First-principles data

At the SOGGA level, a two-dimensional structure of BaPbI (remark: doubtful) shows an E_vac − EF of 4.48 eV.